Calculated properties

With LDA, we obtain for a neutral Cu-on-Zr antisite defect (Cu$_{Zr}$) in ZrAuCu$_4$ (space group F-43m) (24-atom supercell, referenced to the pure elements) (remark: doubtful: it includes the strain energy of another functional's geometry) a ΔE$_f$ of 2.84 eV.

With PET-OMat-S (machine-learned potential), we obtain for a neutral Pd vacancy defect (Vac$_{Pd}$) (site 2 of 2) in Pd$_3$AgS$_4$ (space group P4$_2$/m) (32-atom supercell, referenced to the pure elements) a ΔE$_f$ of 2.09 eV.